{"compound": "ScClBr2", "space_group": "C2/m", "method": "rVV10", "incompressibility [GPa]": 16}
{"compound": "Sr2CaO3", "space_group": "P-3m1", "method": "PET-OMAD-S (machine-learned potential)", "incompressibility [GPa]": 95}